First-principles data

Formula & System & Theory & Remark & Result \\
\hline
β-Si3N4(0001) with 6.0 NH2 and 6.0 NH per nm² & band of the symmetric N-H stretch of hydrogen-bonded NH2 bonded to Hf and Si (one mode per cell) at the reacting site after the step N-H* + HfCl4 → N-HfCl3* + HCl, 1.5 nm² cell & DFT-PBEsol & the product may have lower forms & bond length averaged over the stretching bonds 1.033 angstrom \\
α-cristobalite SiO2(101) with 4.9 single silanols per nm² & band of the umbrella of CH3 bonded to Si (3 modes per cell) at the reacting site before the step O-SiMe3* + BCl3 → O-BCl2* + SiMe3Cl (earlier: SiMe3(NMe2) binds at O-H and loses NMe2 as HNMe2), 1.6 nm² cell & r²SCAN+rVV10 & such values missed their lab check in r2SCAN+rVV10 & mean harmonic wavenumber weighted by IR intensity 1272 cm^-1; harmonic frequency with H replaced by D 1013 cm^-1 \\
adsorbed Al(Me-amd)Cl$_{2}$ on CoAl(110) with Al/Co termination & Me-amd: N,N'-dimethylacetamidinate & r²SCAN+rVV10//rev-vdW-DF2 & the same calculation in rev-vdW-DF2 missed its lab check on binding energies; the slab's lower magnetic state isn't used & ΔG$_{ads}$ (harmonic approximation, 400 °C, 10 Pa) -0.09 eV \\
hydroxylated wurtzite ZnO(0001), with 5.6 bridging OH per nm² & reaction O-Sn(OMe)3* + H2O → O-Sn(OH)(OMe)2* + MeOH (co-reactant's ligand exchange; following O-H* + Sn(OMe)4 → O-Sn(OMe)3* + MeOH; the grafted Sn is bonded to one O and one OH of the surface), 1.08 nm² cell & r²SCAN+rVV10 & the polar slab has an unscreened field & Bader partial charge of the reacting tin atom at the transition state 2.55 e; Bader partial charge of the reacting hydrogen atom at the transition state 0.62 e \\
CH$_{3}$OH* dissociation into CH$_{3}$* and OH* on Ru(0001) with 2.0 preadsorbed CH$_{2}$CHCHCH$_{2}$ per nm² & 1.02 nm² cell & RPBE//rev-vdW-DF2 & a structure isn't fully relaxed; a lower path, on which other bonds change too, may exist & reverse barrier referenced to the products adsorbed separately 1.62 eV; E$_{TS}$ − E(gas-phase reactant) 1.38 eV \\
gas-phase dissociative ionization e⁻ + RhCp(vtms)(CO) → RhCp(CO) + SiMe3(vinyl)⁺ + 2 e⁻ & vtms: vinyltrimethylsilane & ωB97M-V//ωB97X-D3(BJ) & not checked against measurements; a ground state's spin is unsure & 0 K thermochemical limit for the reaction 11.06 eV \\
reduced-density amorphous InGaZnO$_{4}$ (ρ = 5.24 g cm⁻³) & metal atom (of those within 4 Å) whose 1s level changes most at an O vacancy (charge +2) & HSE06 on r²SCAN geometries & such values missed their lab check; a learned potential made the glass; some sites include a lasting rearrangement of the glass & absolute ⁷¹Ga C_Q (mean of 8 sites where that metal is Ga) 33.4 MHz; lowest gallium-71 quadrupolar coupling magnitude C_Q across 8 sites where the atom is gallium 6.9 MHz; upper end of the range of unsigned ⁷¹Ga quadrupole couplings C_Q at 8 such gallium sites 64.6 MHz; std. dev. (1σ) of abs(C_Q) for ⁷¹Ga over 8 sites where the atom is Ga 20.7 MHz \\
H-terminated Ge(001)-(2×1) & reaction SiH2Cl2(g) + H* → SiHCl2* + H2(g) (exchange with a surface group; the two bonds swap partners) at a surface Sn atom next to Ge, 2.56 nm² cell & ωB97M-V//r²SCAN+rVV10 with a CCSD(T) cluster correction & not checked against measurements; a lower path may exist & surface reaction barrier from the adsorbed reactant, E$_{act}$ 2.48 eV; TS energy vs. separated reactants 2.15 eV; reverse activation barrier measured from the adsorbed final state 2.65 eV; overall reaction barrier, maximum energy rise from any state to a subsequent state, including product desorption 2.48 eV \\